First-principles data

## Hf<sub>3</sub>Sn (0001) surface (P6<sub>3</sub>/mmc, #194)
DFT-PBEsol results
surface energy: 1.61 J/m^2

## GaIrTm (210) surface (Pnma, #62)
DFT-r2SCAN results
remark: on (210), nearest to Ir
r2SCAN dissociative adsorption energy of CH<sub>4</sub> (adjacent fragments): 0.04 eV